Calculated properties

α-cristobalite SiO2(101) with 4.9 single silanols per nm², band of the O-H stretch of OH bonded to Si (3 modes per cell) at the reacting site after the step Hf-O-H* + ZrCl4 → Hf-O-ZrCl3* + HCl (earlier: HfCl4 binds at O-H and loses Cl as HCl, then H2O replaces the grafted group's Cl with OH, releasing HCl (three times)), 1.6 nm² cell by rev-vdW-DF2 (remark: not checked against measurements; the product may have lower forms) => IR intensity per cell from the dynamic dipole normal to the surface 25 km/mol
H-passivated Si(111) surface with one H bonded to each top-layer Si, band of the antisymmetric deformation of CH3 bonded to N (the higher in wavenumber of 2 such; 3 modes per cell) at the reacting site after the step Si-H* + Hf(NEtMe)4 → Si-Hf(NEtMe)3* + HNEtMe, cell covering 1.2 square nanometres by rev-vdW-DF2 (remark: not checked against measurements; the product may have lower forms) => IR intensity per cell from the dynamic dipole normal to the surface 14 km/mol
(0001)-oriented β-Si₃N₄ with 6.0 NH₂ and 6.0 NH surface species per nm², band of the N-H stretch of weakly hydrogen-bonded NH bonded to two Si (one mode per cell) at the reacting site after the step N-H* + SiH3(NiPr2) → N-SiH3* + HNiPr2, cell covering 1.5 square nanometres by PBEsol (remark: not checked against measurements; the product may have lower forms) => IR intensity per cell from the dynamic dipole normal to the surface 25 km/mol
hydroxylated m-HfO₂(001) with 7.6 bridging OH/nm², band of the antisymmetric Hf-O stretch of O bonded to three Hf (mixed with the bend of OH bonded to three Hf; skeletal bend at Hf bonded to six O; the highest in wavenumber of 3 such; one mode per cell) at the reacting site after the step O-H* + HfCl4 → O-HfCl3* + HCl, cell covering 1.1 square nanometres by r2SCAN+rVV10 (remark: not checked against measurements; the product may have lower forms) => IR intensity per cell from the dynamic dipole normal to the surface 120 km/mol
OH/H-terminated Ge(100)-(2×1) (one of each per dimer, all OH on the same side of the dimer row), band of the rock of CH3 bonded to Si (the highest in wavenumber of 3 such; 3 modes per cell) at the reacting site after the step O-H* + SiMe3(NMe2) → O-SiMe3* + HNMe2, cell covering 1.3 square nanometres by PBEsol (remark: not checked against measurements; the product may have lower forms; rough, from few k-points) => I_IR per cell (in-plane, x + y) 240 km/mol
clean Ru(0001), band of the C-H stretch of CH3 bonded to N (the lower in wavenumber of 2 such; 2 modes per cell) at the reacting site before the step NMe2* + H* → HNMe2 (earlier: HNMe2 dissociates at a bond to H), cell covering 1.0 square nanometres by r2SCAN+rVV10 (remark: not checked against measurements) => IR intensity per cell from the dynamic dipole normal to the surface 18 km/mol
H-covered 4H-SiC(0001), band of the bend of SiH bonded to three C (2 modes per cell) at the reacting site before the step SiH3(g) + H* → SiH4(g) (at a surface Si atom), 1.0 nm² cell by PBEsol (remark: not checked against measurements; less sure, as it couples to atoms that were held; rough, from few k-points) => I_IR per cell (in-plane, x + y) 710 km/mol
amorphous InGaZnO₄ surface carrying 6.9 × 10¹⁴ OH/cm², band of the Ga-O stretch of OH bonded to Ga (the higher in wavenumber of 2 such; one mode per cell), cell covering 1.2 square nanometres by PBEsol (remark: not checked against measurements; one small patch, and a learned potential made the glass) => IR intensity per cell from the dynamic dipole normal to the surface 19 km/mol
hydroxylated α-Al₂O₃(0001) surface with 15.3 bridging OH groups per nm², band of the bend of OH bonded to two Al and Hf (the lower in wavenumber of 2 such; 2 modes per cell) at the reacting site before the step O-HfCl3* + H2O → O-HfCl2(OH)* + HCl (earlier: HfCl4 binds at O-H and loses Cl as HCl), cell covering 1.4 square nanometres by rev-vdW-DF2 (remark: not checked against measurements; less sure, as it couples to atoms that were held) => IR intensity per cell from the dynamic dipole normal to the surface 3.1 km/mol
hydrogen-terminated diamond (111) surface with one H on each surface C, band of the torsion of CH3 bonded to Si (2 modes per cell) at the reacting site after the step C-H* + SiMe3(NMe2) → C-SiMe3* + HNMe2, cell covering 0.9 square nanometres by r2SCAN+rVV10 (remark: not checked against measurements; the product may have lower forms; less sure, as it couples to atoms that were held) => IR intensity per cell from the dynamic dipole normal to the surface 0.0 km/mol
clean Si0.5Ge0.5(001)-2×1, band of the bend of SiH bonded to two Cl and Si (the higher in wavenumber of 2 such; one mode per cell) at the reacting site after the step SiH2Cl2(g) → SiHCl2* + H* (at the two atoms of one dimer (bare Si and bare Si)), cell covering 2.5 square nanometres by r2SCAN+rVV10 (remark: not checked against measurements; this method's intensities are noisy on Si and Ge, and weak ones by twofold or more; the product may have lower forms) => IR intensity per cell from the dynamic dipole normal to the surface 2.2 km/mol